[a collision-limit estimate on CCSD(T)//PBE0-D3(BJ)] gas-phase reaction Fe(CO)3 → Fe(CO)2 + CO (remark: not checked against measurements; a large T1 diagnostic; the program warned about an electronic state): upper-limit estimate of log10(k∞ / s⁻¹) at T = 200 °C = 4.0, upper-limit estimate of log10(k∞ / s⁻¹) at T = 300 °C = 6.3, upper-limit estimate of log10(k∞ / s⁻¹) at T = 400 °C = 7.9
[DFT-r2SCAN] hexagonal tantalum mononitride (TaN) (P-6m2), (10-10) cleavage with C occupying interstitial sites on the fracture plane, WC-type, 1/4 C per primitive surface cell (2.95 per nm²), neutral, cleavage plane between layers spaced 1.70 Å, one side N-terminated, the other Ta-terminated (remark: r2SCAN probably overstates the clean faces' magnetism): traction at a rigid opening displacement of 2.2 Å = 2.16 GPa